Computed values

the gas-phase dissociation MoCl5(OH)⁻ → MoCl5 + OH⁻ by ωB97M-V//ωB97X-D3(BJ) (remark: not checked against measurements; far from the other functionals) → D(0 K) 4.92 eV
pristine (010) facet of Pnma NiSi (smallest lattice constant b), surface Si atom (bonded to 4 Ni and Si, and to C of the adsorbate; level with the adsorbate-free surface's top heavy atom) beside intact adsorbed CF3COOH, coverage 0.89 per nm² by r²SCAN ΔSCF on r²SCAN+rVV10 geometries (remark: its lab check passed, but had no case like this; the thin slab distorts; the surface is metastable, as it has a lower form; at best metastable, as a reacted form is lower) → Si 2p3/2 BE (vs. EF, one-point calibration to experiment) 99.30 eV, XPS chemical shift of Si 2p3/2 from the substrate component -0.27 eV, Si 2p3/2 core-level shift excluding final-state screening, relative to the same line of the substrate -0.24 eV, Si 2p3/2 XPS shift due to final-state effects, measured from the substrate's own peak -0.03 eV
w-AlN:Sc with Sc at 25% of cation sites, (0001) film at -1% biaxial strain, one quasi-random Al36Sc12N48 cell by DFT-PBEsol (remark: not checked against measurements) → static k value perpendicular to the c-axis at fixed strain 9.46, c-axis static dielectric constant, strain-clamped 12.16
amorphous InGaZnO4, In atom (bonded to 6 O; 3.86 Å from the defect) at an O vacancy holding one H (charge -1; as H on metal; the missing O was bonded to 1 In, 1 Ga and 1 Zn; nearest metals Zn at 2.0 Å, In at 2.1 Å, Ga at 2.2 Å, Ga at 2.6 Å and Ga at 2.9 Å) by LAK on r²SCAN geometries (remark: such values missed their lab check, which had only other elements; a learned potential made the glass; it may ionize in a larger cell; metals trap two of the electrons, and in HSE06 such forms are almost never as stable as charge +1) → ¹¹⁵In quadrupolar coupling constant C_Q 189 MHz
the aqueous cleavage of the Si-O bond of Si(CH3)2(OH)-OSi(OH)3 (a cluster model of a low-k organosilicate) by HF2⁻, 3 further explicit waters, etchant at 1 mol/L, direct path with no adduct by ωB97M-V/C-PCM//B3LYP-D4 (remark: this method missed its lab check; a lower path may exist) → free energy of activation ΔG_act (25 °C, max. rise from reactants or any prior minimum) 85.4 kJ/mol, per-bond log10 TST rate (rate in s⁻¹) for 1 M etchant at T = 25 °C -2.2
Si in Fd-3m, (111) cleavage with Cu occupying interstitial sites on the fracture plane, 1.95 Cu per nm² or 1 per 4 primitive cells of the plane, neutral cell, cut between atomic planes 2.36 Å apart by DFT-r2SCAN → maximum atomic moment m_max at a rigid cleavage opening of 1.4 Å 0.06 Bohr magnetons, maximum atomic moment m_max at a rigid cleavage opening of 2.2 Å 0.24 Bohr magnetons, largest site magnetic moment with the two halves moved rigidly far apart 0.26 Bohr magnetons
a-InGaZnO (In:Ga:Zn = 3:1:2) with one O atom replaced by N, at an O site originally bonded to Ga at 1.80 Å, In at 2.07 Å, In at 2.24 Å by DFT-HSE06 (remark: a learned potential made the glass; not checked against measurements, and a related check on crystals missed; one site in one model) → incorporation energy of ½N2 into the O vacancy (initial charge 0, final charge -1, Fermi energy at the CBM, negative if exothermic) 0.96 eV, incorporation energy of ½N2 into the O vacancy (initial charge +2, final charge -1, Fermi energy at the CBM, negative if exothermic) 1.30 eV
α-cristobalite SiO2(101) with 4.9 single silanols per nm², band of the O-H stretch of hydrogen-bonded OH bonded to Si (one mode per cell) at the reacting site after the step O-H* + Ru(EtCp)(dmpd) → O-Ru(EtCp)* + Hdmpd (dmpd = 2,4-dimethylpentadienyl), 1.6 nm² cell by DFT-PBEsol (remark: such values missed their lab check in r2SCAN+rVV10; the product may have lower forms) → vibrational frequency in the harmonic approximation 3292 cm^-1
gas-phase reaction NiF2 + H2 → NiHF + HF by r²SCAN-D4//PBE0-D3(BJ) (remark: not checked against measurements) → reaction enthalpy at 298 K 100.9 kJ/mol
layered Ruddlesden-Popper perovskite Ca3Zr2O7, (001) film at +2% biaxial strain, space group Cmc21, the ideal Ruddlesden-Popper cell's axes a ≤ b, single domain at 0 K and fixed strain by r²SCAN+rVV10 with PBEsol's Born charges and ε∞ (remark: not checked against measurements) → lowest principal static dielectric constant 19.7, middle eigenvalue of the static dielectric tensor 32.5, max. principal static k-value 33.4
aqueous cleavage of the Si-B bond of SiH2(OH)-BH3⁻ (a cluster model of boron-doped silicon) by OH⁻, 3 further explicit waters, etchant at 1 mol/L, direct path with no adduct by PBE0-D3(BJ)/SMD//B3LYP-D4 (remark: this method missed its lab check; continuum solvation is poor at so high a charge) → Gibbs free energy of the reactant complex relative to the separated reactants at 25 °C 22.8 kJ/mol, free energy of activation for step 1 (hydrogen transfer) relative to the separate reactants at 25 °C 150.1 kJ/mol, ΔG of the pre-cleavage intermediate measured from the separated reactants at 25 °C 77.7 kJ/mol, Gibbs energy of the second transition state relative to the separated reactants (Si-O forms, Si-B breaks and H transfer, 25 °C) 95.4 kJ/mol, Gibbs energy ΔG of the post-reactive complex relative to the reactants at infinite separation (25 °C) -85.2 kJ/mol
amorphous In-Ga-Zn oxide (In:Ga:Zn = 1:2:1), O atom (neighbours Ga at 1.82 Å (which has 4 O), Ga at 1.89 Å (5 O), In at 2.09 Å (5 O); 2.66 Å from the defect) at an O vacancy (charge 0; the missing O was bonded to 1 In, 2 Ga and 1 Zn; nearest metals Ga at 1.6 Å, In at 1.7 Å, Ga at 2.5 Å, Zn at 2.6 Å and In at 3.8 Å), 1 eV broadening, energy scale calibrated to ZnO's measured peak by r²SCAN with a full core hole (remark: not checked against measurements; a learned potential made the glass) → σ_peak (O K-edge absorption, 1st of 2 peaks) 1.03 Mb, cross section at the 2nd of 2 maxima in the O K-edge NEXAFS 0.80 Mb